DFT results

At the HSE level, Si on Se's site in wurtzite CdSe (space group P63mc) shows a distance from the Si atom to its nearest neighbour, Cd (charge 0) of 2.56 Å, a displacement of the Si atom from the lattice site (charge 0) of 0.06 Å, a distance from the Si atom to its nearest neighbour, Cd (charge -1) of 2.51 Å and a displacement of the Si atom from the lattice site (charge -1) of 0.07 Å.